Computed values

DFT (r2SCAN) run on Hf11Nb5N16 in I4mm finished: formation energy = -1.70 eV/atom
vdW-DF-cx run on Cs4Au3 in R-3m finished: formation energy = -0.18 eV/atom
hybrid DFT (HSE06) run on ZnBeO2 in I-42d finished: formation energy = -2.15 eV/atom
DFT (r2SCAN) run on Ni9Be3Si4 in Pm-3m finished: formation energy = -0.48 eV/atom